Simulation summary

- Ti-Zn-Ga compound Ti3Zn2Ga (Cmmm), (100)-oriented surface, 5.9 Å slab: r2SCAN specific surface energy 1.84 J m⁻²
- Cd3Hg2S2Se3 (R3m): HSE06 theoretical largest spacing between adjacent energy levels near the Fermi level 0.767 eV, theoretical highest occupied to lowest unoccupied eigenvalue gap 0.767 eV
- ScPt6Al (P4/mmm), Ag substituting for Pt (next to 4 Al and 8 Pt), 1 in 24: r2SCAN+SOC density of states within about 0.4 eV of the Fermi energy 0.522 states/eV per atom
- CsVP2S7 (C2), neutral sulfur-site vacancy (v_S) (site 4 of 4), 33-atom simulation cell: r2SCAN theoretical largest spacing between adjacent energy levels near the Fermi level 0.691 eV, theoretical highest occupied to lowest unoccupied eigenvalue gap 0.691 eV